crystal; symmetry; system; functional; remark; result
PdSeS; P21/c, monoclinic; neutral Pd vacancy (V(Pd)) (site 1 of 2), 24 atoms/cell; rVV10; -; calculated gap between filled and empty levels 0.000 eV
In3GaSe3S; P3m1, trigonal; Hg at the Ga position (Hg(Ga)), sublattice concentration 1/4; PBE+D3; -; calculated gap between filled and empty levels 0.000 eV
CdS; I4/mmm, tetragonal; In at the Cd position (In(Cd)), +3% biaxial strain in the (001) plane, 1/16 doping; SCAN; -; calculated gap between filled and empty levels 0.000 eV
CGeSi14; P-4m2, tetragonal; neutral Si vacancy (V(Si)) (site 3 of 4), 32 atoms/cell; SCAN; -; calculated gap between filled and empty levels 0.000 eV
CuAlCr4S8; F-43m, cubic; neutral S vacancy (V(S)) (next to 3 Cr and 1 Cu), 28 atoms/cell; PBE; doubtful: the moment doesn't fit the electron count, so bands are partly filled on this k-mesh; calculated gap between filled and empty levels 0.000 eV
ordered InAs0.5Sb0.5; P3m1, trigonal; Zn at the In position (Zn(In)) (next to 3 As and 1 Sb), 5.56% Zn-doped; PBEsol; -; calculated gap between filled and empty levels 0.000 eV
CaBiS2F; -; Br at the S position (Br(S)) (4-fold site) in a sheet, 25% Br-doped; r2SCAN; -; calculated gap between filled and empty levels 0.000 eV
ordered Sn0.125Si0.875; R3m, rhombohedral; -; SCAN; -; calculated gap between filled and empty levels 0.119 eV
Si5C3; P-43m, cubic; B at the Si position (B(Si)) (next to 4 Si), sublattice concentration 1/20; PBEsol; -; calculated gap between filled and empty levels 0.000 eV
Hf3Ti3N4O6; Amm2, orthorhombic; Cl at the O position (Cl(O)) (next to 4 Ti), 16.7% Cl-doped; LDA; -; calculated gap between filled and empty levels 0.000 eV
HfZrGe2O8; I-4; Ga substituting for Ge (site 2 of 2), 25% Ga; PBE0; -; "calculated gap between filled and empty levels 0.000 eV; net spin moment of the cell 1 μB; largest spin moment on one atom 0.142 μB"
ordered PbSe0.6Te0.4; C2/m, monoclinic; neutral antisite Pb on the Te sublattice (Pb(Te)), 30 atoms/cell; HSE06; doubtful: the moment doesn't fit the electron count, so bands are partly filled on this k-mesh; "calculated gap between filled and empty levels 0.000 eV; net spin moment of the cell 0.502 μB; largest spin moment on one atom 0.119 μB"
In6SbAs2P3; P31m; Sn substituting for In (next to 2 As, 1 P and 1 Sb), 1 in 18; AM05; -; calculated gap between filled and empty levels 0.000 eV
In2GaAlAs4; R3m, rhombohedral; -; WC; -; calculated gap between filled and empty levels 0.000 eV
ordered GaP0.5Sb0.5; R3m, rhombohedral; S at the P position (S(P)) (site 1 of 2), 25% S-doped; PBE; -; calculated gap between filled and empty levels 0.000 eV
BiSbSeTe2; Pm, monoclinic; P at the Te position (P(Te)) (next to 2 Bi and 1 Sb), 12.5% P-doped; LDA; -; calculated gap between filled and empty levels 0.000 eV
Hg3ZnSe2Te2; P1, triclinic; neutral Zn vacancy (V(Zn)), 32 atoms/cell; AM05; -; calculated gap between filled and empty levels 0.000 eV
MoSSe; P-6m2, hexagonal; -; GFN1-xTB (tight binding); doubtful: it relaxed to a cell whose proportions differ from the given one's by over 8%; calculated gap between filled and empty levels 0.000 eV
ordered W0.5Mo0.5S2; -; vanadium at the Mo position in a sheet, doped with 25% vanadium, biaxially strained in-plane by +2%; HSE06; -; calculated gap between filled and empty levels 0.625 eV
B2NP; P3m1, trigonal; neutral B vacancy (V(B)) (4-fold site), 36 atoms/cell; PBEsol; -; calculated gap between filled and empty levels 0.000 eV
SeS2; C2, monoclinic; neutral Li interstitial (Li(i)), 24 atoms/cell; r²SCAN+D3(BJ); -; calculated gap between filled and empty levels 0.409 eV
In5Sb4Bi; Cm, monoclinic; Cd at the In position (Cd(In)) (site 1 of 5), sublattice concentration 1/15; LDA; -; calculated gap between filled and empty levels 0.000 eV
WMoS2Te2; P3m1, trigonal; Nb at the W position (Nb(W)), sublattice concentration 1/4; LDA; -; calculated gap between filled and empty levels 0.000 eV
InAs; -; Si at the In position (Si(In)), 12.5% Si-doped; SCAN; -; calculated gap between filled and empty levels 0.000 eV